{"compound": "BiIn2CrS6", "space_group": "P21/m", "method": "r²SCAN+rVV10", "single-crystal elastic constant C46 [GPa]": -0.7}